DFT results

Calculations on Rh(chd) adsorbed on Rh(100) (chd: 1,3-cyclohexadiene) with rev-vdW-DF2 yield a minimum Rh-Rh bond length between adsorbate and surface of 2.48 angstrom, a smallest bond length between C of the adsorbate and Rh of the surface of 2.15 angstrom, a longest Rh–C bond in the adsorbed species of 2.17 angstrom and a longest C-C bond length in the adsorbate of 1.54 angstrom.
With rev-vdW-DF2, we obtain for Ti(CH3)Cl3_ads → Ti(CH2)Cl3_ads + H_ads on aluminum-terminated Al3Ti(110) (remark: this method puts whole depositions too far uphill) a reaction energy with each species adsorbed separately of 0.45 eV.